Relaxed structures from a DFT study of the reaction O-Sn(OMe)3* + H2O → O-Sn(OH)(OMe)2* + MeOH (co-reactant's ligand exchange; following O-H* + Sn(OMe)4 → O-Sn(OMe)3* + MeOH; the grafted Sn is bonded to one O and one OH of the surface) on hydroxylated rutile SnO2(110), with 4.7 terminal OH and 4.7 bridging OH per nm²

They can include metastable forms, forms that only their symmetry keeps from distorting, and reference structures, such as a clean host or a free molecule. Many lattices were held, and may come from another functional. Learned potentials proposed many of the starting structures, and made any amorphous part.

A slab (3 C, 34 H, 112 O and 49 Sn atoms), relaxed in r2SCAN+rVV10 with the first 90 atoms held:
198
Lattice="11.7086 0 0 4.0184 10.9974 0 0 0 32.5" pbc="T T F"
H 0.828 0.143 6.003
H 3.453 1.976 6.006
H 6.062 3.806 6
H 8.692 5.643 6.003
H 11.317 7.475 6.007
H 13.927 9.304 6.001
O 2.922 1.295 6.444
O 5.537 3.125 6.444
O 8.164 4.962 6.444
O 10.786 6.794 6.445
O 13.402 8.622 6.445
O 4.319 10.459 6.444
H 6.565 1.755 6.693
H 9.187 3.588 6.692
H 11.807 5.422 6.694
H 2.718 7.256 6.695
H 5.341 9.089 6.694
H 7.963 10.921 6.693
O 7.095 1.01 7.107
O 9.716 2.843 7.107
O 12.337 4.676 7.109
O 3.249 6.51 7.108
O 5.871 8.343 7.108
O 8.492 10.176 7.108
O 9.669 0.12 8.24
O 12.29 1.953 8.241
O 3.202 3.786 8.242
O 5.824 5.618 8.24
O 8.445 7.452 8.241
O 11.066 9.284 8.242
Sn 2.659 1.777 8.392
Sn 5.279 3.61 8.392
Sn 7.901 5.443 8.391
Sn 10.522 7.275 8.392
Sn 13.143 9.109 8.392
Sn 4.056 10.942 8.392
Sn 8.5 1.793 8.464
Sn 11.122 3.626 8.466
Sn 2.034 5.459 8.466
Sn 4.655 7.292 8.465
Sn 7.277 9.125 8.466
Sn 9.898 10.958 8.466
O 4.719 1.633 8.638
O 7.339 3.466 8.635
O 9.961 5.299 8.638
O 12.582 7.132 8.638
O 3.494 8.965 8.635
O 6.116 10.798 8.637
O 7.262 0.776 9.745
O 9.883 2.609 9.745
O 12.504 4.442 9.746
O 3.417 6.274 9.746
O 6.038 8.107 9.745
O 8.659 9.94 9.746
O 11.658 0.071 10.449
O 5.192 3.738 10.449
O 7.813 5.57 10.449
O 2.571 1.904 10.45
O 10.434 7.403 10.45
O 13.056 9.236 10.45
Sn 1.314 0.911 11.747
O 5.114 1.058 11.712
Sn 3.936 2.744 11.747
O 7.735 2.891 11.712
Sn 6.556 4.577 11.747
O 10.356 4.724 11.713
Sn 9.178 6.41 11.747
O 12.977 6.557 11.713
Sn 11.799 8.243 11.747
O 3.89 8.39 11.713
Sn 14.42 10.076 11.748
O 6.511 10.223 11.714
Sn 7.173 0.904 11.802
Sn 9.794 2.737 11.802
Sn 12.415 4.57 11.802
Sn 3.328 6.403 11.802
Sn 5.949 8.236 11.802
Sn 8.57 10.069 11.802
O 9.226 0.759 11.857
O 11.847 2.592 11.857
O 2.76 4.425 11.858
O 5.381 6.258 11.858
O 8.002 8.091 11.858
O 10.623 9.924 11.857
O 2.657 1.782 13.054
O 5.278 3.615 13.054
O 7.899 5.448 13.054
O 10.52 7.28 13.054
O 13.141 9.114 13.054
O 4.054 10.947 13.054
O 7.125 0.972 13.849
O 3.28 6.467 13.849
O 9.754 2.805 13.852
O 12.367 4.631 13.854
O 5.904 8.304 13.851
O 8.52 10.136 13.853
Sn 11.697 0.013 15.103
O 9.643 0.16 15.064
Sn 2.611 1.847 15.103
O 12.264 1.995 15.065
Sn 5.234 3.681 15.104
O 3.178 3.828 15.057
Sn 7.857 5.515 15.113
O 5.801 5.664 15.065
Sn 10.474 7.346 15.116
O 8.419 7.495 15.064
Sn 13.093 9.177 15.108
O 11.04 9.324 15.06
Sn 5.846 0.009 15.163
O 4.67 1.695 15.191
Sn 8.469 1.847 15.155
O 7.292 3.532 15.189
Sn 11.093 3.68 15.174
O 9.915 5.362 15.19
Sn 13.705 5.503 15.155
O 12.532 7.19 15.195
Sn 4.624 7.344 15.153
O 3.442 9.023 15.187
Sn 7.239 9.174 15.168
O 6.064 10.859 15.188
O 7.213 0.857 16.454
O 9.82 2.706 16.461
O 12.446 4.546 16.487
O 3.346 6.366 16.45
O 5.963 8.196 16.473
O 8.604 10.009 16.463
O 11.628 0.09 17.162
O 2.534 1.953 17.158
O 5.163 3.794 17.16
O 7.809 5.625 17.18
O 10.417 7.439 17.185
O 13.024 9.259 17.171
O 5.07 1.106 18.275
O 7.693 2.948 18.286
O 6.466 10.266 18.296
Sn 1.291 0.941 18.44
Sn 3.922 2.768 18.435
Sn 6.545 4.616 18.445
O 10.341 4.793 18.366
O 3.807 8.413 18.371
Sn 14.38 10.125 18.448
Sn 7.132 0.969 18.519
Sn 9.751 2.809 18.521
Sn 3.299 6.434 18.49
Sn 9.167 6.459 18.496
O 12.954 6.6 18.475
Sn 5.893 8.295 18.548
Sn 11.773 8.29 18.482
Sn 8.532 10.12 18.526
O 9.21 0.811 18.639
O 11.813 2.588 18.594
O 2.768 4.442 18.615
Sn 12.394 4.6 18.574
O 5.379 6.283 18.616
O 10.6 9.977 18.621
O 7.96 8.118 18.682
O 2.693 1.734 19.803
O 5.307 3.58 19.808
O 7.933 5.398 19.837
O 10.477 7.399 19.809
O 13.105 9.209 19.792
O 4.091 10.901 19.815
H 3.223 0.992 20.222
H 5.838 2.844 20.237
H 4.64 10.149 20.198
H 8.461 4.653 20.253
O 6.87 1.44 20.478
O 9.505 3.241 20.49
O 5.564 8.725 20.496
O 8.289 10.616 20.482
O 12.315 4.59 20.579
O 3.322 6.51 20.559
H 13.551 8.85 20.649
H 10.959 7.14 20.697
H 6.308 0.769 20.895
H 8.961 2.558 20.91
H 11.595 4 20.851
H 3.54 5.632 20.918
H 7.771 9.935 20.936
H 12.167 5.943 21.456
O 11.859 6.819 21.83
H 12.661 7.358 21.947
Sn 4.441 7.817 21.861
O 14.26 8.607 21.95
H 14.662 10.608 22.446
O 4.964 6.019 22.496
H 12.966 10.074 22.569
C 14.007 9.784 22.741
H 6.506 10.306 22.891
H 7.09 8.635 23.066
H 6.926 5.834 23.165
O 5.028 8.926 23.403
C 6.371 9.372 23.455
C 5.898 5.839 23.551
H 14.163 9.573 23.799
H 5.697 4.87 24.017
H 5.813 6.617 24.318
H 6.631 9.565 24.502

A slab (3 C, 32 H, 111 O and 49 Sn atoms), relaxed in r2SCAN+rVV10 with the first 90 atoms held:
195
Lattice="11.7086 0 0 4.0184 10.9974 0 0 0 32.5" pbc="T T F"
H 0.828 0.143 6.003
H 3.453 1.976 6.006
H 6.062 3.806 6
H 8.692 5.643 6.003
H 11.317 7.475 6.007
H 13.927 9.304 6.001
O 2.922 1.295 6.444
O 5.537 3.125 6.444
O 8.164 4.962 6.444
O 10.786 6.794 6.445
O 13.402 8.622 6.445
O 4.319 10.459 6.444
H 6.565 1.755 6.693
H 9.187 3.588 6.692
H 11.807 5.422 6.694
H 2.718 7.256 6.695
H 5.341 9.089 6.694
H 7.963 10.921 6.693
O 7.095 1.01 7.107
O 9.716 2.843 7.107
O 12.337 4.676 7.109
O 3.249 6.51 7.108
O 5.871 8.343 7.108
O 8.492 10.176 7.108
O 9.669 0.12 8.24
O 12.29 1.953 8.241
O 3.202 3.786 8.242
O 5.824 5.618 8.24
O 8.445 7.452 8.241
O 11.066 9.284 8.242
Sn 2.659 1.777 8.392
Sn 5.279 3.61 8.392
Sn 7.901 5.443 8.391
Sn 10.522 7.275 8.392
Sn 13.143 9.109 8.392
Sn 4.056 10.942 8.392
Sn 8.5 1.793 8.464
Sn 11.122 3.626 8.466
Sn 2.034 5.459 8.466
Sn 4.655 7.292 8.465
Sn 7.277 9.125 8.466
Sn 9.898 10.958 8.466
O 4.719 1.633 8.638
O 7.339 3.466 8.635
O 9.961 5.299 8.638
O 12.582 7.132 8.638
O 3.494 8.965 8.635
O 6.116 10.798 8.637
O 7.262 0.776 9.745
O 9.883 2.609 9.745
O 12.504 4.442 9.746
O 3.417 6.274 9.746
O 6.038 8.107 9.745
O 8.659 9.94 9.746
O 11.658 0.071 10.449
O 5.192 3.738 10.449
O 7.813 5.57 10.449
O 2.571 1.904 10.45
O 10.434 7.403 10.45
O 13.056 9.236 10.45
Sn 1.314 0.911 11.747
O 5.114 1.058 11.712
Sn 3.936 2.744 11.747
O 7.735 2.891 11.712
Sn 6.556 4.577 11.747
O 10.356 4.724 11.713
Sn 9.178 6.41 11.747
O 12.977 6.557 11.713
Sn 11.799 8.243 11.747
O 3.89 8.39 11.713
Sn 14.42 10.076 11.748
O 6.511 10.223 11.714
Sn 7.173 0.904 11.802
Sn 9.794 2.737 11.802
Sn 12.415 4.57 11.802
Sn 3.328 6.403 11.802
Sn 5.949 8.236 11.802
Sn 8.57 10.069 11.802
O 9.226 0.759 11.857
O 11.847 2.592 11.857
O 2.76 4.425 11.858
O 5.381 6.258 11.858
O 8.002 8.091 11.858
O 10.623 9.924 11.857
O 2.657 1.782 13.054
O 5.278 3.615 13.054
O 7.899 5.448 13.054
O 10.52 7.28 13.054
O 13.141 9.114 13.054
O 4.054 10.947 13.054
O 3.279 6.475 13.848
O 7.121 0.976 13.851
O 9.746 2.809 13.851
O 12.364 4.637 13.852
O 5.902 8.308 13.852
O 8.517 10.14 13.853
O 3.177 3.828 15.045
O 5.799 5.662 15.05
O 11.04 9.327 15.047
Sn 11.694 0.017 15.106
O 9.642 0.16 15.051
Sn 2.609 1.85 15.104
O 12.264 1.997 15.055
Sn 5.231 3.682 15.106
Sn 7.854 5.516 15.107
Sn 10.474 7.351 15.114
O 8.42 7.496 15.059
Sn 13.092 9.179 15.112
Sn 5.845 0.009 15.162
O 4.668 1.696 15.198
Sn 8.467 1.843 15.157
O 7.289 3.529 15.198
Sn 11.089 3.68 15.168
O 9.913 5.365 15.195
Sn 13.708 5.506 15.151
O 12.533 7.192 15.197
Sn 4.626 7.344 15.155
O 3.444 9.026 15.199
Sn 7.24 9.176 15.168
O 6.063 10.862 15.196
O 3.362 6.348 16.449
O 7.215 0.843 16.462
O 9.833 2.68 16.457
O 12.458 4.529 16.474
O 5.975 8.188 16.472
O 8.609 10.01 16.465
O 11.611 0.125 17.168
O 2.525 1.974 17.164
O 5.141 3.806 17.165
O 7.778 5.639 17.166
O 10.411 7.469 17.184
O 13.007 9.288 17.174
O 5.07 1.113 18.28
O 7.685 2.945 18.276
O 10.308 4.782 18.259
O 3.82 8.428 18.344
O 6.459 10.275 18.276
Sn 1.285 0.958 18.445
Sn 6.537 4.616 18.445
O 12.965 6.619 18.368
Sn 7.132 0.961 18.527
Sn 3.912 2.78 18.451
Sn 9.746 2.813 18.515
Sn 12.369 4.636 18.545
Sn 3.298 6.449 18.492
Sn 9.155 6.457 18.458
Sn 5.899 8.298 18.546
Sn 11.78 8.289 18.497
Sn 8.519 10.135 18.527
Sn 14.379 10.125 18.457
O 5.374 6.287 18.623
O 9.21 0.818 18.664
O 11.822 2.626 18.666
O 2.74 4.453 18.685
O 7.978 8.126 18.693
O 10.585 9.957 18.676
O 2.691 1.736 19.812
O 5.31 3.577 19.812
O 7.933 5.405 19.816
O 10.559 7.219 19.834
O 13.116 9.19 19.793
O 4.098 10.911 19.813
H 3.222 0.983 20.224
H 5.841 2.836 20.234
H 8.465 4.656 20.229
H 11.087 6.457 20.242
H 4.649 10.163 20.196
O 6.871 1.447 20.483
O 9.487 3.295 20.476
O 12.027 5.063 20.49
O 3.285 6.637 20.543
O 5.603 8.738 20.489
O 8.247 10.623 20.482
H 13.581 8.905 20.694
H 6.324 0.774 20.914
H 8.956 2.612 20.914
H 11.434 4.389 20.86
H 7.7 9.948 20.913
H 3.304 5.767 20.973
Sn 4.454 7.882 21.869
O 14.379 8.847 21.891
H 13.196 10.438 22.395
H 14.938 10.81 22.389
O 4.828 6.06 22.542
C 14.19 10.053 22.643
H 6.761 10.178 22.994
H 7.148 8.444 23.058
H 6.698 5.734 23.394
O 5.129 8.953 23.404
C 6.512 9.231 23.494
C 5.644 5.833 23.683
H 14.246 9.849 23.714
H 5.321 4.896 24.145
H 5.558 6.635 24.424
H 6.785 9.325 24.551

A slab (2 C, 30 H, 111 O and 49 Sn atoms), relaxed in r2SCAN+rVV10 with the first 90 atoms held:
192
Lattice="11.7086 0 0 4.0184 10.9974 0 0 0 32.5" pbc="T T F"
H 0.828 0.143 6.004
H 3.453 1.976 6.006
H 6.062 3.806 6
H 8.692 5.643 6.003
H 11.317 7.475 6.007
H 13.927 9.304 6.001
O 2.922 1.295 6.444
O 5.537 3.125 6.444
O 8.164 4.962 6.444
O 10.786 6.794 6.445
O 13.402 8.622 6.445
O 4.319 10.459 6.444
H 6.565 1.755 6.693
H 9.187 3.588 6.692
H 11.807 5.422 6.694
H 2.718 7.256 6.695
H 5.341 9.089 6.694
H 7.963 10.921 6.693
O 7.095 1.01 7.107
O 9.716 2.843 7.107
O 12.337 4.676 7.109
O 3.249 6.51 7.108
O 5.871 8.343 7.108
O 8.492 10.176 7.108
O 9.669 0.12 8.24
O 12.29 1.953 8.241
O 3.202 3.786 8.242
O 5.824 5.619 8.24
O 8.445 7.452 8.241
O 11.066 9.284 8.242
Sn 2.659 1.777 8.392
Sn 5.279 3.61 8.392
Sn 7.901 5.443 8.391
Sn 10.522 7.275 8.392
Sn 13.143 9.109 8.392
Sn 4.056 10.942 8.392
Sn 8.5 1.793 8.464
Sn 11.122 3.626 8.466
Sn 2.034 5.459 8.466
Sn 4.655 7.292 8.465
Sn 7.277 9.125 8.466
Sn 9.898 10.958 8.466
O 4.719 1.633 8.638
O 7.339 3.466 8.635
O 9.961 5.299 8.638
O 12.582 7.132 8.639
O 3.494 8.965 8.635
O 6.116 10.798 8.637
O 7.262 0.776 9.745
O 9.883 2.609 9.745
O 12.504 4.442 9.746
O 3.417 6.274 9.745
O 6.038 8.107 9.745
O 8.659 9.94 9.746
O 11.658 0.071 10.449
O 2.571 1.904 10.45
O 5.192 3.738 10.449
O 7.813 5.571 10.449
O 10.434 7.403 10.45
O 13.055 9.236 10.45
Sn 1.314 0.911 11.747
O 5.114 1.058 11.712
Sn 3.936 2.744 11.747
O 7.735 2.891 11.712
Sn 6.556 4.577 11.747
O 10.356 4.724 11.713
Sn 9.178 6.41 11.747
O 12.977 6.557 11.713
Sn 11.799 8.243 11.747
O 3.89 8.39 11.713
Sn 14.42 10.076 11.748
O 6.511 10.223 11.714
Sn 7.173 0.905 11.802
Sn 9.794 2.737 11.802
Sn 12.415 4.57 11.802
Sn 3.328 6.403 11.802
Sn 5.949 8.236 11.802
Sn 8.57 10.069 11.803
O 9.226 0.759 11.857
O 11.847 2.592 11.857
O 2.76 4.425 11.858
O 5.381 6.258 11.858
O 8.002 8.091 11.858
O 10.623 9.924 11.857
O 2.657 1.782 13.054
O 5.278 3.615 13.054
O 7.899 5.448 13.054
O 10.52 7.281 13.055
O 13.141 9.114 13.055
O 4.054 10.947 13.054
O 12.359 4.641 13.848
O 3.277 6.48 13.845
O 7.12 0.981 13.852
O 9.74 2.813 13.852
O 5.902 8.313 13.852
O 8.514 10.144 13.854
O 9.638 0.169 15.049
O 3.171 3.831 15.045
O 5.796 5.668 15.047
O 11.035 9.332 15.045
Sn 11.69 0.024 15.109
Sn 2.605 1.852 15.106
O 12.259 2.003 15.05
Sn 5.227 3.689 15.106
Sn 7.849 5.524 15.108
Sn 13.703 5.511 15.143
Sn 10.47 7.356 15.114
O 8.417 7.502 15.056
Sn 13.088 9.187 15.109
Sn 5.841 0.015 15.161
O 4.664 1.702 15.2
Sn 8.463 1.851 15.164
O 7.286 3.537 15.199
Sn 11.081 3.684 15.162
O 9.907 5.37 15.199
O 12.53 7.198 15.197
Sn 4.624 7.353 15.151
O 3.44 9.033 15.197
Sn 7.237 9.182 15.172
O 6.058 10.864 15.196
O 3.365 6.347 16.434
O 7.209 0.849 16.462
O 9.829 2.696 16.466
O 12.443 4.536 16.461
O 5.975 8.188 16.476
O 8.604 10.017 16.467
O 11.604 0.14 17.173
O 2.515 1.968 17.165
O 5.142 3.818 17.167
O 7.773 5.651 17.17
O 10.399 7.479 17.186
O 12.999 9.307 17.169
O 5.064 1.124 18.274
O 7.678 2.956 18.27
O 10.315 4.8 18.302
O 12.952 6.631 18.336
O 3.811 8.429 18.305
O 6.452 10.285 18.285
Sn 3.904 2.788 18.444
Sn 1.274 0.965 18.459
Sn 7.126 0.973 18.525
Sn 9.738 2.823 18.531
Sn 6.532 4.628 18.45
Sn 12.368 4.645 18.524
Sn 3.289 6.449 18.468
Sn 9.145 6.473 18.465
Sn 11.777 8.307 18.486
Sn 8.511 10.147 18.53
Sn 14.375 10.13 18.46
O 2.728 4.451 18.61
Sn 5.884 8.312 18.552
O 9.202 0.826 18.663
O 11.818 2.643 18.69
O 5.358 6.296 18.661
O 7.966 8.139 18.704
O 10.579 9.97 18.676
O 2.686 1.754 19.815
O 5.302 3.59 19.824
O 7.93 5.412 19.814
O 10.552 7.251 19.836
O 13.123 9.18 19.792
O 4.086 10.909 19.818
H 3.217 1.005 20.233
H 5.837 2.838 20.23
H 8.46 4.665 20.237
H 4.623 10.147 20.211
H 11.086 6.512 20.253
O 6.855 1.468 20.477
O 9.46 3.301 20.483
O 12.192 5.161 20.487
O 3.221 6.534 20.513
O 5.526 8.739 20.487
O 8.256 10.651 20.483
H 13.614 8.861 20.689
H 6.31 0.796 20.913
H 8.913 2.626 20.913
H 2.379 6.181 20.855
H 7.737 9.974 20.943
H 11.743 4.471 20.996
H 5.049 5.35 21.679
Sn 4.467 7.74 21.849
O 14.366 8.703 21.862
O 5.289 6.018 22.335
H 13.133 10.22 22.468
H 14.869 10.616 22.562
C 14.124 9.831 22.717
H 7.05 8.42 23.393
O 4.971 8.721 23.487
H 14.149 9.526 23.764
C 6.212 8.41 24.105
H 6.194 7.427 24.589
H 6.403 9.175 24.864

A slab (2 C, 30 H, 111 O and 49 Sn atoms), relaxed in r2SCAN+rVV10 with the first 90 atoms held:
192
Lattice="11.7086 0 0 4.0184 10.9974 0 0 0 32.5" pbc="T T F"
H 0.828 0.143 6.004
H 3.453 1.976 6.006
H 6.062 3.806 6
H 8.692 5.643 6.003
H 11.317 7.475 6.007
H 13.927 9.304 6.001
O 2.922 1.295 6.444
O 5.537 3.125 6.444
O 8.164 4.962 6.444
O 10.786 6.794 6.445
O 13.402 8.622 6.445
O 4.319 10.459 6.444
H 6.565 1.755 6.693
H 9.187 3.588 6.692
H 11.807 5.422 6.694
H 2.718 7.256 6.695
H 5.341 9.089 6.694
H 7.963 10.921 6.693
O 7.095 1.01 7.107
O 9.716 2.843 7.107
O 12.337 4.676 7.109
O 3.249 6.51 7.108
O 5.871 8.343 7.108
O 8.492 10.176 7.108
O 9.669 0.12 8.24
O 12.29 1.953 8.241
O 3.202 3.786 8.242
O 5.824 5.619 8.24
O 8.445 7.452 8.241
O 11.066 9.284 8.242
Sn 2.659 1.777 8.392
Sn 5.279 3.61 8.392
Sn 7.901 5.443 8.391
Sn 10.522 7.275 8.392
Sn 13.143 9.109 8.392
Sn 4.056 10.942 8.392
Sn 8.5 1.793 8.464
Sn 11.122 3.626 8.466
Sn 2.034 5.459 8.466
Sn 4.655 7.292 8.465
Sn 7.277 9.125 8.466
Sn 9.898 10.958 8.466
O 4.719 1.633 8.638
O 7.339 3.466 8.635
O 9.961 5.299 8.638
O 12.582 7.132 8.639
O 3.494 8.965 8.635
O 6.116 10.798 8.637
O 7.262 0.776 9.745
O 9.883 2.609 9.745
O 12.504 4.442 9.746
O 3.417 6.274 9.745
O 6.038 8.107 9.745
O 8.659 9.94 9.746
O 11.658 0.071 10.449
O 2.571 1.904 10.45
O 5.192 3.738 10.449
O 7.813 5.571 10.449
O 10.434 7.403 10.45
O 13.055 9.236 10.45
Sn 1.314 0.911 11.747
O 5.114 1.058 11.712
Sn 3.936 2.744 11.747
O 7.735 2.891 11.712
Sn 6.556 4.577 11.747
O 10.356 4.724 11.713
Sn 9.178 6.41 11.747
O 12.977 6.557 11.713
Sn 11.799 8.243 11.747
O 3.89 8.39 11.713
Sn 14.42 10.076 11.748
O 6.511 10.223 11.714
Sn 7.173 0.905 11.802
Sn 9.794 2.737 11.802
Sn 12.415 4.57 11.802
Sn 3.328 6.403 11.802
Sn 5.949 8.236 11.802
Sn 8.57 10.069 11.803
O 9.226 0.759 11.857
O 11.847 2.592 11.857
O 2.76 4.425 11.858
O 5.381 6.258 11.858
O 8.002 8.091 11.858
O 10.623 9.924 11.857
O 2.657 1.782 13.054
O 5.278 3.615 13.054
O 7.899 5.448 13.054
O 10.52 7.281 13.055
O 13.141 9.114 13.055
O 4.054 10.947 13.054
O 12.359 4.641 13.848
O 3.277 6.48 13.845
O 7.12 0.981 13.852
O 9.74 2.813 13.852
O 5.902 8.313 13.851
O 8.514 10.144 13.854
O 3.172 3.831 15.046
O 5.796 5.668 15.047
O 11.036 9.332 15.046
Sn 11.69 0.023 15.109
O 9.638 0.169 15.05
Sn 2.605 1.852 15.106
O 12.259 2.002 15.051
Sn 5.227 3.688 15.106
Sn 7.849 5.524 15.108
Sn 13.703 5.511 15.143
Sn 4.624 7.353 15.15
Sn 10.471 7.356 15.115
O 8.417 7.502 15.057
Sn 13.089 9.187 15.11
Sn 5.842 0.015 15.161
O 4.664 1.702 15.201
Sn 8.463 1.851 15.165
O 7.286 3.536 15.2
Sn 11.081 3.683 15.162
O 9.908 5.37 15.199
O 12.53 7.198 15.197
O 3.44 9.033 15.198
Sn 7.237 9.182 15.172
O 6.058 10.864 15.197
O 3.365 6.347 16.434
O 7.209 0.849 16.463
O 9.83 2.695 16.466
O 12.444 4.535 16.46
O 5.976 8.186 16.474
O 8.605 10.017 16.467
O 11.604 0.141 17.173
O 2.516 1.969 17.165
O 5.143 3.816 17.168
O 7.773 5.65 17.17
O 10.401 7.479 17.186
O 13 9.307 17.17
O 5.064 1.124 18.278
O 7.678 2.956 18.271
O 10.315 4.799 18.3
O 12.952 6.631 18.335
O 3.813 8.43 18.307
O 6.452 10.285 18.281
Sn 3.905 2.788 18.445
Sn 1.276 0.965 18.458
Sn 7.127 0.973 18.526
Sn 9.739 2.823 18.531
Sn 6.532 4.628 18.451
Sn 12.368 4.645 18.524
Sn 3.289 6.45 18.468
Sn 9.146 6.473 18.465
Sn 5.886 8.311 18.549
Sn 11.777 8.306 18.488
Sn 8.511 10.147 18.53
Sn 14.376 10.13 18.461
O 2.728 4.451 18.612
O 9.203 0.826 18.665
O 11.819 2.643 18.69
O 5.357 6.295 18.661
O 7.968 8.138 18.699
O 10.579 9.97 18.68
O 2.687 1.752 19.815
O 5.302 3.591 19.825
O 7.931 5.413 19.814
O 10.554 7.248 19.836
O 13.125 9.179 19.795
O 4.087 10.91 19.818
H 3.218 1.001 20.23
H 5.837 2.839 20.231
H 8.462 4.665 20.235
H 4.624 10.151 20.212
H 11.088 6.508 20.25
O 6.858 1.472 20.478
O 9.46 3.304 20.482
O 12.187 5.161 20.487
O 3.22 6.539 20.512
O 5.543 8.734 20.486
O 8.242 10.642 20.483
H 13.624 8.864 20.687
H 6.319 0.797 20.92
H 8.912 2.631 20.913
H 2.38 6.185 20.858
H 7.703 9.968 20.926
H 11.733 4.472 20.992
H 5.027 5.329 21.667
Sn 4.484 7.729 21.844
O 14.398 8.719 21.855
O 5.282 5.992 22.323
H 13.246 10.328 22.386
H 14.995 10.583 22.612
C 14.183 9.858 22.702
H 7.102 8.514 23.397
O 5.012 8.688 23.487
H 14.104 9.547 23.745
C 6.257 8.351 24.083
H 6.287 7.308 24.414
H 6.396 9.003 24.95

A slab (2 C, 30 H, 111 O and 49 Sn atoms), relaxed in r2SCAN+rVV10 with the first 90 atoms held:
192
Lattice="11.7086 0 0 4.0184 10.9974 0 0 0 32.5" pbc="T T F"
H 0.828 0.143 6.004
H 3.453 1.976 6.006
H 6.062 3.806 6
H 8.692 5.643 6.003
H 11.317 7.475 6.007
H 13.927 9.304 6.001
O 2.922 1.295 6.444
O 5.537 3.125 6.444
O 8.164 4.962 6.444
O 10.786 6.794 6.445
O 13.402 8.622 6.445
O 4.319 10.459 6.444
H 6.565 1.755 6.693
H 9.187 3.588 6.692
H 11.807 5.422 6.694
H 2.718 7.256 6.695
H 5.341 9.089 6.694
H 7.963 10.921 6.693
O 7.095 1.01 7.107
O 9.716 2.843 7.107
O 12.337 4.676 7.109
O 3.249 6.51 7.108
O 5.871 8.343 7.108
O 8.492 10.176 7.108
O 9.669 0.12 8.24
O 12.29 1.953 8.241
O 3.202 3.786 8.242
O 5.824 5.619 8.24
O 8.445 7.452 8.241
O 11.066 9.284 8.242
Sn 2.659 1.777 8.392
Sn 5.279 3.61 8.392
Sn 7.901 5.443 8.391
Sn 10.522 7.275 8.392
Sn 13.143 9.109 8.392
Sn 4.056 10.942 8.392
Sn 8.5 1.793 8.464
Sn 11.122 3.626 8.466
Sn 2.034 5.459 8.466
Sn 4.655 7.292 8.465
Sn 7.277 9.125 8.466
Sn 9.898 10.958 8.466
O 4.719 1.633 8.638
O 7.339 3.466 8.635
O 9.961 5.299 8.638
O 12.582 7.132 8.639
O 3.494 8.965 8.635
O 6.116 10.798 8.637
O 7.262 0.776 9.745
O 9.883 2.609 9.745
O 12.504 4.442 9.746
O 3.417 6.274 9.745
O 6.038 8.107 9.745
O 8.659 9.94 9.746
O 11.658 0.071 10.449
O 2.571 1.904 10.45
O 5.192 3.738 10.449
O 7.813 5.571 10.449
O 10.434 7.403 10.45
O 13.055 9.236 10.45
Sn 1.314 0.911 11.747
O 5.114 1.058 11.712
Sn 3.936 2.744 11.747
O 7.735 2.891 11.712
Sn 6.556 4.577 11.747
O 10.356 4.724 11.713
Sn 9.178 6.41 11.747
O 12.977 6.557 11.713
Sn 11.799 8.243 11.747
O 3.89 8.39 11.713
Sn 14.42 10.076 11.748
O 6.511 10.223 11.714
Sn 7.173 0.905 11.802
Sn 9.794 2.737 11.802
Sn 12.415 4.57 11.802
Sn 3.328 6.403 11.802
Sn 5.949 8.236 11.802
Sn 8.57 10.069 11.803
O 9.226 0.759 11.857
O 11.847 2.592 11.857
O 2.76 4.425 11.858
O 5.381 6.258 11.858
O 8.002 8.091 11.858
O 10.623 9.924 11.857
O 2.657 1.782 13.054
O 5.278 3.615 13.054
O 7.899 5.448 13.054
O 10.52 7.281 13.055
O 13.141 9.114 13.055
O 4.054 10.947 13.054
O 3.276 6.481 13.848
O 7.118 0.981 13.851
O 9.742 2.814 13.851
O 12.36 4.642 13.851
O 5.899 8.313 13.852
O 8.513 10.145 13.853
O 9.637 0.167 15.049
O 3.171 3.835 15.042
O 5.794 5.669 15.048
O 11.034 9.333 15.043
Sn 11.689 0.024 15.106
Sn 2.605 1.856 15.105
O 12.259 2.004 15.053
Sn 5.225 3.689 15.106
Sn 7.849 5.524 15.107
Sn 13.703 5.514 15.148
Sn 10.469 7.357 15.114
O 8.415 7.504 15.056
Sn 13.087 9.186 15.11
Sn 5.84 0.016 15.161
O 4.663 1.702 15.199
Sn 8.461 1.851 15.159
O 7.284 3.537 15.199
Sn 11.083 3.686 15.166
O 9.908 5.371 15.196
O 12.528 7.198 15.197
Sn 4.622 7.352 15.156
O 3.439 9.033 15.2
Sn 7.235 9.183 15.169
O 6.058 10.869 15.199
O 3.358 6.353 16.448
O 7.208 0.85 16.462
O 9.829 2.69 16.457
O 12.452 4.535 16.47
O 5.971 8.195 16.473
O 8.601 10.019 16.466
O 11.604 0.138 17.168
O 2.518 1.983 17.166
O 5.131 3.817 17.165
O 7.771 5.651 17.166
O 10.401 7.481 17.184
O 12.997 9.298 17.169
O 5.061 1.125 18.281
O 7.677 2.956 18.269
O 10.302 4.795 18.266
O 3.812 8.439 18.332
O 6.446 10.284 18.283
Sn 1.275 0.971 18.446
Sn 6.529 4.626 18.443
O 12.957 6.632 18.359
Sn 7.124 0.973 18.525
Sn 3.903 2.793 18.456
Sn 9.737 2.825 18.517
Sn 12.36 4.649 18.537
Sn 3.291 6.459 18.49
Sn 9.145 6.471 18.46
Sn 5.887 8.307 18.548
Sn 11.772 8.302 18.495
Sn 8.508 10.148 18.527
Sn 14.369 10.136 18.451
O 5.366 6.297 18.624
O 9.202 0.83 18.655
O 11.814 2.639 18.672
O 2.73 4.465 18.681
O 7.967 8.138 18.698
O 10.574 9.969 18.676
O 2.681 1.747 19.815
O 5.304 3.59 19.812
O 7.926 5.415 19.814
O 10.553 7.235 19.834
O 13.106 9.207 19.787
O 4.087 10.918 19.812
H 3.213 0.995 20.226
H 5.835 2.851 20.238
H 8.459 4.667 20.229
H 11.084 6.478 20.243
H 4.631 10.163 20.19
O 6.873 1.465 20.48
O 9.472 3.299 20.476
O 12.057 5.09 20.489
O 3.283 6.67 20.534
O 5.573 8.726 20.497
O 8.233 10.637 20.482
H 13.58 8.94 20.697
H 6.339 0.789 20.923
H 8.918 2.625 20.902
H 11.493 4.412 20.891
H 7.684 9.964 20.912
H 3.014 5.863 20.999
Sn 4.438 7.889 21.898
O 14.378 8.898 21.871
H 14.543 10.962 22.16
H 5.418 10.746 22.517
C 14.147 10.07 22.659
O 4.61 6.133 22.767
H 13.066 10.184 22.783
H 6.929 9.978 23.051
C 5.865 10.109 23.295
O 5.214 8.865 23.449
H 5.058 6.258 23.613
H 14.613 9.97 23.641
H 5.804 10.656 24.243
